DFT results

Formula, Space group, System, Method, Calculated electronic band gap [eV]
ordered Ga0.2Al0.8As0.8Sb0.2, Imm2, (001) in-plane biaxial strain of +0.75%, SCAN+rVV10, 1.15